First-principles data

With HSE06, we obtain for gallium at the silicon position next to magnesium at the silicon position (GaSi–MgSi) in 4H-SiC (4H polytype, charge -1, spin 1, on the hexagonal site of Si and the quasi-cubic site of Si, about C1 symmetry, nucleus: Mg with 4 C at 2.06 to 2.16 Å, part of the defect, 2.11 Å from the atom with the most spin) (remark: the ground state is unsure; the isotropic part lacks core polarization) a smallest-magnitude principal value of the ²⁵Mg hyperfine tensor of 2.89 MHz, an intermediate-magnitude principal value of the ²⁵Mg hyperfine tensor of 3.93 MHz and a ²⁵Mg principal hyperfine coupling constant of largest magnitude of 8.89 MHz.